Computed values

Task: estimate the HSE06 ΔSCF result for an O atom (bonded to 1 Al at 1.74 Å and 2 In at 2.08 to 2.20 Å; 3.1 Å from the defect's centre; 0.1 Å into the bixbyite In2O3 from the interface) at an O vacancy with added F (charge +1; 1.4 Å into the amorphous Al2O3 from the interface) in a stack of amorphous Al₂O₃ on cubic bixbyite In₂O₃(001) (remark: atoms' shifts narrowly missed their lab check; one small model of the interface).
Answer: O 1s core-level shift (CLS) referenced to the same atom in the defect-free cell 0.77 eV

Task: estimate the PBEsol ΔSCF on r2SCAN geometries result for an O atom (bonded to 1 Ti at 1.95 Å and 2 Zr at 1.99 to 2.49 Å; 2.8 Å from the defect's centre; 2.0 Å into the monoclinic ZrO2(010) from the electrode's outer plane) at F on N's site (in the electrode's outer plane) in a stack of (010)-oriented monoclinic ZrO₂ between two (001)-oriented TiN electrodes with O added at an areal density of 5.5 nm⁻² (remark: atoms' shifts narrowly missed their lab check; one small model of the interface; the shift's zero is unsure by a few tenths of an eV).
Answer: binding-energy shift of the O 1s photoelectron line from its mean position in defect-free m-ZrO₂(010) at 3–5.5 Å from the metal -0.80 eV, initial-state contribution to the O 1s core-level shift relative to the average line 3 to 5.5 Å from the metal in defect-free monoclinic ZrO₂(010) -0.32 eV and total minus initial-state O 1s binding-energy shift, both referenced to the average 3–5.5 Å from the metal in monoclinic ZrO₂(010) without the defect -0.48 eV

Task: estimate the LAK ΔSCF on r2SCAN geometries result for an O atom (neighbours Ga at 1.75 Å (which has 3 O), Zn at 1.98 Å (4 O), In at 2.25 Å (6 O); 3.41 Å from the defect) at an O vacancy (charge +2; the missing O was bonded to 2 In and 1 Ga; nearest metals Ga at 2.4 Å, In at 2.4 Å, In at 2.4 Å, Zn at 3.0 Å and In at 3.6 Å) in amorphous multicomponent oxide with In, Ga and Zn cations in a mole ratio of 1:2:1 (remark: not checked against measurements; a learned potential made the glass; without the cell's charged background, about 0.2 eV higher per unit of positive charge).
Answer: O 1s XPS binding energy shift vs. the mean over O atoms in the defect-free film 0.50 eV

Q: What does HSE06 ΔSCF on r2SCAN geometries give for an O atom (neighbours Ga at 1.86 Å (which has 4 O), Ga at 1.89 Å (4 O), In at 2.17 Å (6 O)) in amorphous In-Ga-O with In:Ga = 1:2 (defect-free, melt-quenched sample 7) (remark: not checked against measurements; a learned potential made the glass)?
A: The O 1s XPS binding energy shift vs. the mean over O atoms in the defect-free film is 0.07 eV.

Task: estimate the HSE06 ΔSCF on r2SCAN+rVV10 geometries result for an O atom (bonded to C) of intact adsorbed CoCp(CO)2 on clean anatase TiO₂(101) (surface coverage 0.86 nm⁻²) (remark: not checked against measurements).
Answer: core-level O 1s binding-energy shift (relative to O bonded to C in gaseous CoCp(CO)2) -0.12 eV

Q: What does PBEsol ΔSCF on r2SCAN+rVV10 geometries give for an O atom (in ClOS; bonded to S, and to Zr of the surface) of reacted SOCl2 (split into ClOS (on O and Zr) and Cl (on Zr)) on clean monoclinic ZrO₂(1̄11) surface (surface coverage 0.75 nm⁻²) (remark: not checked against measurements; other products may be lower)?
A: The O 1s binding energy shift relative to O bonded to S in gas-phase SOCl₂ is -1.62 eV.

Task: estimate the PBEsol ΔSCF on HSE06 geometries result for an O atom (bonded to 3 Al at 1.81 to 1.88 Å; 0.6 Å into the amorphous Al2O3 from the interface) in a stack of amorphous Al₂O₃ on an amorphous InGaZnO₄ substrate (remark: atoms' shifts narrowly missed their lab check; one small model of the interface).
Answer: ΔBE(O 1s) vs. the amorphous Al₂O₃ interior mean -0.30 eV, O 1s binding-energy shift in the initial-state approximation, referenced to the mean line inside the amorphous Al₂O₃ layer -0.01 eV and electronic relaxation contribution to the O 1s BE shift from the average over interior oxygen atoms of the amorphous Al₂O₃ -0.29 eV

Task: estimate the HSE06 ΔSCF on r2SCAN geometries result for a random atom in amorphous In-Zn-O with In:Zn = 1:1 (no defects introduced) (remark: not checked against measurements; a learned potential made the glass).
Answer: relative O 1s binding energy (O mean in the defect-free film set to zero), mean across the 13 sites with 3 In + 1 Zn coordination -0.04 eV, O 1s XPS binding-energy shift from the element's average in the defect-free film (mean over the 6 sites 4-fold coordinated by In) -0.09 eV, relative O 1s binding energy (O mean in the defect-free film set to zero), mean across the 8 sites with 1 In + 3 Zn coordination -0.05 eV, ΔE_B(Zn 2p) relative to the Zn average in the defect-free film (mean of 14 sites) 0.04 eV, ΔBE(Zn 2p) relative to the Zn mean in the defect-free film (min of 14 sites) -0.32 eV and Zn 2p chemical shift with respect to the average Zn 2p binding energy in the defect-free film, highest of 14 sites 0.41 eV

Task: estimate the HSE06 ΔSCF result for an O atom (bonded to 2 Si at 1.66 to 1.67 Å with an angle of 166°; 3.3 Å from the defect's centre; 2.8 Å into the amorphous SiO2 from the Si0.75Ge0.25/SiO2 interface at the channel's lower face) at a Si dangling bond (backed by two Ge and one Si) with Sb in place of the Si (charge 0; 0.2 Å into the Si0.75Ge0.25 from the Si0.75Ge0.25/SiO2 interface at the channel's lower face) in a stack of HfO₂/SiO₂/strained-Si₀.₇₅Ge₀.₂₅(001) stack (Si in-plane lattice parameter) (remark: atoms' shifts narrowly missed their lab check; one small model of the interface; the alloy is an ordered stand-in).
Answer: O 1s core-level shift (CLS) referenced to the same atom in the defect-free cell -0.15 eV

Task: estimate the HSE06 ΔSCF on r2SCAN geometries result for an O atom (neighbours In at 2.16 Å (which has 5 O), In at 2.18 Å (4 O), In at 2.27 Å (5 O), In at 2.30 Å (6 O); 2.48 Å from the defect) at an O vacancy holding one H (charge +1; as H on metal; the missing O was bonded to 2 In and 1 Ga; nearest metals In at 1.9 Å, Ga at 2.0 Å, In at 2.5 Å, In at 3.4 Å and In at 3.4 Å) in amorphous In-Ga-O with In:Ga = 2:1 (remark: not checked against measurements; a learned potential made the glass; without the cell's charged background, about 0.2 eV higher per unit of positive charge).
Answer: O 1s XPS binding energy shift vs. the mean over O atoms in the defect-free film 0.30 eV

Q: What does HSE06 ΔSCF give for an O atom (bonded to 1 Si at 1.72 Å and 2 Al at 1.87 to 1.96 Å; 2.3 Å from the defect's centre; 0.9 Å into the amorphous Al2O3 from the interface at the Si face (0001) of 4H-SiC) at an O vacancy (charge 0; 2.9 Å into the amorphous Al2O3 from the interface at the Si face (0001) of 4H-SiC) in a stack of Al2O3 on 4H-SiC(0001) (remark: atoms' shifts narrowly missed their lab check; one small model of the interface)?
A: The O 1s core-level shift (CLS) referenced to the same atom in the defect-free cell is 0.12 eV.

Q: What does HSE06 ΔSCF on r2SCAN geometries give for Al_Hf–W_Hf in ordered Hf₀.₅Zr₀.₅O₂ (Pc, #7) (polar orthorhombic phase, Hf and Zr in alternate (001) planes, charge +1, atom: O with 1 Al at 2.05 Å, 2 Zr at 2.17 to 2.43 Å and 1 W at 2.19 Å, 2.1 Å from the defect) (remark: such values missed their lab check)?
A: The O 1s BE shift referenced to the same crystallographic site in the pristine host is -0.03 eV and the O 1s core-level shift with respect to the site-averaged pristine bulk value is 0.21 eV.

Q: What does r2SCAN ΔSCF give for B_Be–Hᵢ in wurtzite BeO (charge 0, atom: O with 1 B at 1.52 Å and 3 Be at 1.67 to 1.73 Å, 1.5 Å from the defect) (remark: such values missed their lab check)?
A: The E_B(O 1s) − E_B(O 1s, perfect crystal) is 0.76 eV, the O 1s BE shift due to initial-state effects, relative to the perfect lattice is 0.96 eV and the final-state contribution to the O 1s core-level shift relative to the perfect crystal is -0.20 eV.

Q: What does PBEsol ΔSCF on HSE06 geometries give for an O atom (bonded to 3 In at 2.03 to 2.16 Å; 3.0 Å from the defect's centre; 4.2 Å into the amorphous In2O3 from the interface) at an O vacancy (charge 0; 1.3 Å into the amorphous In2O3 from the interface) in a stack of amorphous HfO₂ on an amorphous In₂O₃ substrate (remark: atoms' shifts narrowly missed their lab check; one small model of the interface)?
A: The O 1s core-level shift (CLS) referenced to the same atom in the defect-free cell is 0.11 eV, the contribution of initial-state effects to the oxygen 1s XPS shift compared with the same atom without the defect is 0.33 eV and the O 1s ΔBE, final-state part (with defect minus without, same atom) is -0.22 eV.

Q: What does r2SCAN ΔSCF on r2SCAN+rVV10 geometries give for an O atom (in MoO2; bonded to Mo) of the adsorbed product of the step O-H* + O-MoO2Cl* → (O)2MoO2* + HCl (earlier: MoO2Cl2 binds at O-H and loses Cl as HCl) on hydroxylated (1̄11) face of monoclinic-phase HfO₂ bearing 2.3 terminal and 2.3 bridging OH groups per square nanometer (surface coverage 0.76 nm⁻²) (remark: not checked against measurements; the product may have lower forms)?
A: The O 1s binding energy shift relative to O bonded to Mo in gas-phase MoO₂Cl₂ is -3.09 eV, the ΔBE_initial(O 1s) vs. O bonded to Mo in MoO₂Cl₂(g) is -1.76 eV and the final-state contribution to the O 1s core-level shift relative to O bonded to Mo in gas-phase MoO₂Cl₂ is -1.33 eV.

Task: estimate the r2SCAN ΔSCF on HSE06 geometries result for an O atom (bonded to 1 Si at 1.60 Å and 1 Ga at 1.84 Å with an angle of 124°; 3.5 Å from the defect's centre; 0.7 Å into the amorphous SiO2 from the interface) at an N vacancy with added 2 H (charge 0; spin moment 1 μB; 0.3 Å into the amorphous SiO2 from the interface) in a stack of SiO₂ film on the GaN(11̄00) substrate (remark: atoms' shifts narrowly missed their lab check; one small model of the interface; the mean of any spin-split line; atoms move off their sites; a lower structure may be missing).
Answer: O 1s BE shift (reference: mean peak position inside the amorphous SiO₂, defect absent) -1.31 eV

Q: What does LAK ΔSCF on r2SCAN geometries give for an O atom (neighbours Zn at 1.85 Å (which has 4 O), Zn at 1.91 Å (4 O), Zn at 1.94 Å (4 O); 3.01 Å from the defect) at an O vacancy holding one H (charge -1; as H on metal; the missing O was bonded to 2 In, 1 Ga and 1 Zn; nearest metals In at 2.0 Å, In at 2.2 Å, Zn at 2.5 Å, Ga at 3.0 Å and Zn at 3.1 Å) in amorphous multicomponent oxide with In, Ga and Zn cations in a mole ratio of 2:1:3 (remark: not checked against measurements; a learned potential made the glass; metals trap two of the electrons, and in HSE06 such forms are almost never as stable as charge +1; without the cell's charged background, about 0.2 eV higher per unit of positive charge)?
A: The O 1s XPS binding energy shift vs. the mean over O atoms in the defect-free film is -0.63 eV.

Q: What does PBEsol ΔSCF on HSE06 geometries give for an O atom (bonded to 3 Hf at 1.96 to 2.07 Å; 1.5 Å from the defect's centre; 2.2 Å into the amorphous HfO2 from the SiO2/HfO2 interface nearest the channel's upper face) at an O vacancy (charge +2; 1.6 Å into the amorphous HfO2 from the SiO2/HfO2 interface nearest the channel's upper face) in a stack of HfO₂/SiO₂/Si(001) (remark: atoms' shifts narrowly missed their lab check; one small model of the interface; includes a wider rearrangement of the stack; atoms move off their sites; the defect has rebonded away from its first site; a final state kept from drawing electrons into an empty level; includes this model's interface dipole; not converged with the cell's size)?
A: The O 1s XPS chemical shift from the mean line inside the amorphous SiO₂ on the top face of the channel in the defect-free stack is -0.90 eV and the initial-state part of the O 1s CLS referenced to the defect-free amorphous SiO₂ mean line on the channel's upper face is 0.18 eV.

Task: estimate the LAK ΔSCF on r2SCAN geometries result for an O atom (neighbours Ga at 1.89 Å (which has 4 O), Ga at 1.90 Å (4 O), Zn at 2.07 Å (4 O)) in amorphous Ga-Zn-O with Ga:Zn = 1:2 (defect-free, melt-quenched sample 7) (remark: not checked against measurements; a learned potential made the glass).
Answer: O 1s XPS binding energy shift vs. the mean over O atoms in the defect-free film 0.29 eV

Q: What does HSE06 ΔSCF on r2SCAN+rVV10 geometries give for an O atom (in a molecule with no bond to the surface; bonded to C and Hf; accepting an H bond from O) of intact adsorbed Hf(MeCp)2Me(OMe) on hydroxylated α-Al2O3(0001), with 15.3 bridging OH per nm² (coverage 0.73 per nm²) (remark: not checked against measurements)?
A: The core-level O 1s binding-energy shift (relative to O bonded to C and Hf in gaseous Hf(MeCp)2Me(OMe)) is -0.86 eV.

Task: estimate the HSE06 ΔSCF result for an O atom (bonded to 2 Si at 1.60 to 1.64 Å with an angle of 133°; 5.9 Å from the defect's centre; 2.5 Å into the amorphous SiO2 from the interface) at an O vacancy (charge 0; 3.4 Å into the amorphous SiO2 from the interface) in a stack of interface model of monoclinic HfO₂(001) on a-SiO₂ (remark: atoms' shifts narrowly missed their lab check; one small model of the interface).
Answer: O 1s core-level shift (CLS) referenced to the same atom in the defect-free cell 0.00 eV

Q: What does HSE06 ΔSCF on r2SCAN geometries give for an O atom (neighbours Ga at 1.80 Å (which has 6 O), Ga at 1.82 Å (4 O)) in amorphous In-Ga-O with In:Ga = 1:5 (defect-free, melt-quenched sample 5) (remark: not checked against measurements; a learned potential made the glass)?
A: The O 1s XPS binding energy shift vs. the mean over O atoms in the defect-free film is -0.73 eV.

Task: estimate the LAK ΔSCF on r2SCAN geometries result for an O atom (neighbours Zn at 1.93 Å (which has 4 O), Zn at 1.96 Å (4 O), In at 2.03 Å (5 O); 3.91 Å from the defect) at an O vacancy holding one H (charge +1; as H on metal; the missing O was bonded to 1 In and 2 Zn; nearest metals Zn at 1.9 Å, Zn at 1.9 Å, In at 2.8 Å, Ga at 3.2 Å and Ga at 3.4 Å) in amorphous multicomponent oxide with In, Ga and Zn cations in a mole ratio of 1:1:2 (remark: not checked against measurements; a learned potential made the glass; without the cell's charged background, about 0.2 eV higher per unit of positive charge).
Answer: O 1s XPS binding energy shift vs. the mean over O atoms in the defect-free film -0.20 eV

Task: estimate the LAK ΔSCF on r2SCAN geometries result for an O atom (neighbours In at 2.12 Å (which has 5 O), In at 2.16 Å (5 O), In at 2.27 Å (5 O), In at 2.34 Å (4 O); 3.14 Å from the defect) at an O vacancy with one H 2.3 Å away (charge -1; as H on metal; the missing O was bonded to 4 In; the metals nearest to the vacant site are Ga at 1.6 Å, In at 2.2 Å, In at 2.3 Å, In at 2.6 Å and In at 3.7 Å) in amorphous In-Ga oxide (In:Ga = 3:1) (remark: not checked against measurements; a learned potential made the glass; it may ionize in a larger cell; metals trap two of the electrons, and in HSE06 such forms are almost never as stable as charge +1; without the cell's charged background, about 0.2 eV higher per unit of positive charge).
Answer: O 1s XPS binding energy shift vs. the mean over O atoms in the defect-free film 0.07 eV

Q: What does PBEsol ΔSCF on HSE06 geometries give for an O atom (bonded to 3 Zr at 2.00 to 2.24 Å; 3.5 Å from the defect's centre; 4.4 Å into the amorphous ZrO2 from the interface) at interstitial H (charge -1; 3.1 Å into the amorphous ZrO2 from the interface) in a stack of amorphous ZrO₂ on an amorphous SiO₂ substrate (remark: atoms' shifts narrowly missed their lab check; one small model of the interface)?
A: The O 1s BE shift (reference: mean peak position inside the amorphous ZrO₂, defect absent) is -0.52 eV, the initial-state part of ΔE_B(O 1s) w.r.t. the mean E_B of interior sites in amorphous ZrO₂ with the defect absent is -0.49 eV and the final-state shift ΔE_FS(O 1s) vs. the mean line inside a-ZrO₂ without the defect is -0.03 eV.

Task: estimate the PBEsol ΔSCF on r2SCAN geometries result for Al_La–Hᵢ in hexagonal La₂O₃ (charge -1, atom: O with 5 La at 2.41 to 2.87 Å, 3.6 Å from the defect) (remark: such values missed their lab check).
Answer: O 1s BE shift referenced to the same crystallographic site in the pristine host -0.35 eV and O 1s core-level shift with respect to the site-averaged pristine bulk value -0.61 eV

Q: What does PBEsol ΔSCF on HSE06 geometries give for an O atom (bonded to 2 Si at 1.63 to 1.70 Å with an angle of 132°; 1.6 Å from the defect's centre; 0.7 Å into the amorphous Si3N4 from the interface) at a regular Si atom (as a self-trapping site) (charge -2; 1.0 Å into the amorphous Si3N4 from the interface) in a stack of SiO₂/Si₃N₄ interface (remark: atoms' shifts narrowly missed their lab check; one small model of the interface; a lower structure may be missing; includes this model's interface dipole)?
A: The O 1s BE shift (reference: mean peak position inside the amorphous SiO₂, defect absent) is -2.38 eV, the initial-state part of ΔE_B(O 1s) w.r.t. the mean E_B of interior sites in amorphous SiO₂ with the defect absent is -1.58 eV and the final-state shift ΔE_FS(O 1s) vs. the mean line inside a-SiO₂ without the defect is -0.80 eV.

Task: estimate the LAK ΔSCF on r2SCAN geometries result for the O atom (of those within 4 Å) whose 1s level changes most at an O vacancy (charge 0) in amorphous In-Zn oxide (In:Zn = 2:1) (remark: not checked against measurements; a learned potential made the glass; some sites may ionize in a larger cell; some sites aren't minima in HSE06; some sites include a lasting rearrangement of the glass).
Answer: ΔE_B(O 1s) relative to the O average in the defect-free film (mean of 23 sites) -0.11 eV, ΔBE(O 1s) relative to the O mean in the defect-free film (min of 23 sites) -0.95 eV, O 1s chemical shift with respect to the average O 1s binding energy in the defect-free film, highest of 23 sites 0.42 eV, O 1s binding energy shift scatter (1σ, 23 sites) 0.30 eV, O 1s XPS binding-energy shift from the element's average in the defect-free film (mean over the 7 sites 3-fold coordinated by In) -0.26 eV and relative O 1s binding energy (O mean in the defect-free film set to zero), mean across the 6 sites with 3 In + 1 Zn coordination 0.13 eV

Q: What does HSE06 ΔSCF on r2SCAN+rVV10 geometries give for an O atom (in C2F3O2; bonded to C, and to Y of the surface) of the adsorbed product of the step OH* + CF3COOH → O2CCF3* + H2O on hydroxylated bixbyite Y2O3(111), with 3.1 bridging OH per nm² (coverage 0.52 per nm²) (remark: not checked against measurements; the product may have lower forms; less sure, as electrons probably drifted into a level that the hole pulls down)?
A: The O 1s binding energy shift relative to O bonded to C in gas-phase CF₃COOH is -2.99 eV.

Q: What does PBEsol ΔSCF on HSE06 geometries give for an O atom (bonded to 1 Si at 1.58 Å and 1 Hf at 2.06 Å with an angle of 99°; 6.6 Å from the defect's centre; 0.6 Å into the amorphous SiO2 from the interface) at an O vacancy with added H (charge +1; 0.4 Å into the orthorhombic Hf0.5Zr0.5O2 from the interface) in a stack of o-phase Hf₀.₅Zr₀.₅O₂(100) on an amorphous SiO₂ layer (remark: atoms' shifts narrowly missed their lab check; one small model of the interface; the alloy is an ordered stand-in; includes a wider rearrangement of the stack)?
A: The O 1s core-level shift (CLS) referenced to the same atom in the defect-free cell is 0.09 eV, the contribution of initial-state effects to the oxygen 1s XPS shift compared with the same atom without the defect is 0.12 eV and the O 1s ΔBE, final-state part (with defect minus without, same atom) is -0.03 eV.

Task: estimate the HSE06 ΔSCF on r2SCAN geometries result for an O atom (neighbours Ga at 1.81 Å (which has 5 O), Ga at 1.84 Å (4 O), Zn at 2.06 Å (4 O)) in amorphous Ga-Zn-O with Ga:Zn = 1:1 (defect-free, melt-quenched sample 3) (remark: not checked against measurements; a learned potential made the glass).
Answer: O 1s XPS binding energy shift vs. the mean over O atoms in the defect-free film -0.51 eV

Task: estimate the PBEsol ΔSCF on HSE06 geometries result for an O atom (bonded to 1 H at 0.97 Å and 3 Al at 1.91 to 1.99 Å; bonded to the added H; 4.6 Å into the amorphous Al2O3 from the interface) at interstitial H (charge +1; 3.6 Å into the amorphous Al2O3 from the interface) in a stack of amorphous Al₂O₃ on an amorphous In₃GaZn₂O₈ substrate (remark: atoms' shifts narrowly missed their lab check; one small model of the interface; includes a wider rearrangement of the stack).
Answer: O 1s core-level shift (CLS) referenced to the same atom in the defect-free cell 3.13 eV, contribution of initial-state effects to the oxygen 1s XPS shift compared with the same atom without the defect 2.79 eV and O 1s ΔBE, final-state part (with defect minus without, same atom) 0.34 eV